## 4H-SiC [P63mc], Be on Si's site next to Sc on Si's site, 4H polytype, charge -2, spin 1/2, on the hexagonal site of Si and the quasi-cubic site of Si, about Cs symmetry, nucleus: Sc with 5 C at 2.10 to 2.79 Å, part of the defect, 2.11 Å from the atom with the most spin
DD-PBE0 on HSE06 geometries results
remark: transition-metal guests' couplings missed their lab check
a_iso(⁴⁵Sc): 77.6 MHz
b(⁴⁵Sc) (where A∥ = a + 2b): 31.3 MHz

## ordered Hf0.5Zr0.5O2 [Pc], Sc_Hf, polar orthorhombic phase, Hf and Zr in alternate (001) planes, charge +1, spin 1, about C1 symmetry, nucleus: Sc with 7 O at 2.08 to 2.25 Å, part of the defect, 2.15 Å from the atom with the most spin
DD-PBE0 on HSE06 geometries results
remark: transition-metal guests' couplings missed their lab check; a lower, rearranged state exists
a_iso(⁴⁵Sc): -11.6 MHz
b(⁴⁵Sc) (where A∥ = a + 2b): 0.41 MHz